An ordered monolayer of the sulfonic acid C12H26O3S (R-SO3H → RSO3* + ½ H2, R = dodecyl) on adsorbate-free Mo(110) surface (coverage 4.77 molecules nm⁻², 1 per surface cell) was studied in optB88-vdW on rev-vdW-DF2 geometries (remark: not checked against measurements), where its per-molecule reaction energy ΔE_r (from the uncoated surface and gaseous reactant, ΔE_r < 0 favorable) equals -3.99 eV.
CH₂CHCHCH₂* on Rh(211) was studied in detailed balance with unit sticking on RPBE//rev-vdW-DF2 (remark: the same calculation in rev-vdW-DF2 missed its lab check on binding energies), where its log10(k_des/s⁻¹) at 200 °C equals -0.4, its log10(k_des/s⁻¹) at 300 °C equals 2.7 and its log10(k_des/s⁻¹) at 400 °C equals 4.9.
The reaction Et2S → C2H5S* + C2H5* (Et2S = diethyl sulfide) on bare Cu(111) (0.88 nm² cell, gas at 10 Pa) was studied in transition-state theory on optB88-vdW//r²SCAN+rVV10 (remark: r2SCAN+rVV10 missed its lab check on sticking probabilities; a structure isn't fully relaxed; the product can fall back, so it assumes a further step that takes 1 s; with estimated vibrations), where its log10 of net reaction events per site per second at 150 °C, disregarding competing reactions equals -4.6, its log10 of net reaction events per site per second at 250 °C, disregarding competing reactions equals -5.6, its log10 of net reaction events per site per second at 350 °C, disregarding competing reactions equals -6.8 and its log10 of net reaction events per site per second at 450 °C, disregarding competing reactions equals -7.6.
Within r²SCAN-D4//ωB97X-D3(BJ), dissociative electron ionisation of an isolated ReBr molecule (products: Re, Br⁺, 2 e⁻) (remark: not checked against measurements; includes a large, rough spin-orbit shift; a ground state's spin is unsure) is found to have an E_th (thermochemical, 0 K) of 14.97 eV.
Within DFT (r2SCAN), Ce-doped t-HfO₂ (P42/nmc, 18.8% Ce on cation sites) (stress-free, Hf₂₆Ce₆O₆₄ SQS supercell, one configuration) (remark: not checked against measurements; the tetragonal cell is distorted, and is tetragonal only on average) is found to have a one third of the trace of the optical dielectric tensor of 5.20.
tetragonal (P42/nmc) HfO2 with Y on 6.25% of the cation sites, Ce on 3.12% of the cation sites and compensating vacancies on 1.56% of the O sites (stress-free, one quasi-random Hf29Y2CeO63 cell) was studied in r²SCAN+rVV10, where its effective coordination number of O equals 3.4 and its average bond length of O equals 2.148 angstrom.
Within scalar-relativistic r²SCAN, the isolated neutral Co–Au diatomic system (lowest-energy spin-unrestricted solution found) is found to have an excess of α over β electrons at an interatomic distance of 1.8 Å of 2, an excess of α over β electrons at an interatomic distance of 2 Å of 2 and an excess of α over β electrons at an interatomic distance of 2.2 Å of 2.
Within hybrid DFT (HSE06), interstitial W in hexagonal La2O3 in P-3m1 (in the lowest form on its migration path) (remark: not checked against measurements) is found to have an Ω_rel for q = +2 with E_F at the valence-band maximum of 8.4 Å3 and a relaxation volume ΔV_rel of the +2 charge state, Fermi energy at the conduction band edge of 10.1 Å3.
Trimethylaluminium adsorbed on a full inhibitor layer of bis(dimethylamino)dimethylsilane (bound by SiMe2(NMe2)2 → SiC4H12N* + C2H6N*; 1.3 per nm²), less one molecule per cell, on bare W(110) (1.48 nm² cell) was studied in r²SCAN+rVV10 (remark: not checked against measurements), where its molecular E_ads, negative for exothermic adsorption equals -2.19 eV.
A Zn atom (bonded to 4 O; 3.92 Å from the defect) at an O vacancy (charge 0; the missing O was bonded to 1 In and 3 Zn; nearest metals Zn at 1.5 Å, Zn at 1.7 Å, Zn at 1.8 Å, In at 2.3 Å and Zn at 3.3 Å) in amorphous In-Ga-Zn-O (In:Ga:Zn = 1:1:4) was studied in LAK on r²SCAN geometries (remark: such values missed their lab check; a learned potential made the glass), where its ⁶⁷Zn C_Q equals 18.2 MHz.
Within hybrid DFT (HSE06), B_O in yttrium aluminum garnet (Y₃Al₅O₁₂) is found to have a zero-phonon line (ZPL) for hole capture at q = +2 of 4.02 eV, a lattice relaxation energy for hole capture by the +2 charge state of 1.79 eV, a photoluminescence peak energy for radiative recombination of a valence-band hole with the defect in charge state +2 of 2.24 eV and an emission linewidth at 300 K for hole capture by the +2 charge state of 0.94 eV.
Ruddlesden-Popper Ca2TiO4 (stress-free, space group Pbca, the ideal Ruddlesden-Popper cell's axes a ≤ b) was studied in DFT-LDA (remark: the same calculation in PBEsol on the r2SCAN+rVV10 structure missed its lab check), where its electronic dielectric constant along a equals 5.16, its ε^∞_bb equals 5.16 and its ε_∞ along c equals 4.83.
Within transition-state theory on r²SCAN+rVV10, one triplet O2 molecule in hydrogenated amorphous silicon carbonitride (SiCN:H) with 39% H (modelled as Si36N22C28H54) (at one cell's bottleneck, centred 1.9 Å from the nearest atom of the undisturbed glass, closest contact O to H 2.30 Å) (remark: not checked against measurements; the glass is a bond-switching model; the search can miss sites where the gas takes an electron or reacts; uncertain by an order of magnitude or more; a real film may be far more permeable) is found to have a log10 of that cell's dilute-gas permeability in mol/(m s Pa) at 25 °C of -15.4, a log10 of that cell's dilute-gas permeability in mol/(m s Pa) at 200 °C of -15.0 and a log10 of that cell's dilute-gas permeability in mol/(m s Pa) at 400 °C of -14.7.
tetragonal (P42/nmc) ZrO2 with Ca on 6.25% of the cation sites and compensating vacancies on 3.12% of the O sites (clamped to the polar phase's (111) plane at +2% biaxial strain, in its own lowest orientation, one quasi-random Zr30Ca2O62 cell) was studied in r²SCAN+rVV10 (remark: the tetragonal cell is distorted, and is tetragonal only on average), where its average Born effective charge of Ca equals 2.52 e, its average Born effective charge of Zr equals 5.34 e and its average Born effective charge of O equals -2.66 e.
Within ωB97M-V/C-PCM//B3LYP-D4, the reaction in which H₂O₂ oxidizes the Si-Si bond of the silicon model cluster Si(SiH₃)₂(OH)-SiH₃ in water (1 M etchant plus 2 more explicit water molecules, one-step oxidation channel, not the lowest channel identified) (remark: this method missed its lab check) is found to have a Gibbs free energy barrier at 25 °C (largest rise from the reactants or any preceding minimum) of 119.2 kJ/mol.
Within RPBE//rev-vdW-DF2, the reaction WF6(g) + 7/2 SiH4(g) → WSi2(s) + 3/2 SiF4(g) + 7 H2(g) (remark: this method missed its lab check, putting depositions too far uphill) is found to have a reaction energy (electronic) of -5.39 eV, a thermodynamic driving force as ΔG of reaction at 200 °C, each gas at 1 bar of -7.46 eV, a thermodynamic driving force as ΔG of reaction at 300 °C, each gas at 1 bar of -7.85 eV and a thermodynamic driving force as ΔG of reaction at 400 °C, each gas at 1 bar of -8.25 eV.